Calculated properties

According to PBEsol, C3 Ca2 Cd1 N6 (space group C2/m, monoclinic) has an average bond length from Ca to its 6 closest atoms of 2.433 Å and an average bond length from Cd to its 6 closest atoms of 2.385 Å. According to PBE, B4 Ca1 Li8 O12 Sr1 (space group P2/m, monoclinic) has an average bond length from Ca to its 6 closest atoms of 2.390 Å and an average bond length from Sr to its 6 closest atoms of 2.494 Å.